DFT results

Calculations on P21/c HfO2 with 6.25% of the cations replaced by Ce (lattice-matched to the polar phase's (001) plane under -3% biaxial strain, own minimum-energy orientation, cation disorder from a single Hf30Ce2O64 SQS) with r2SCAN+rVV10 yield a mean atomic charge of Ce from Bader analysis of 2.40 e, a mean atomic charge of Hf from Bader analysis of 2.71 e and a mean atomic charge of O from Bader analysis of -1.35 e.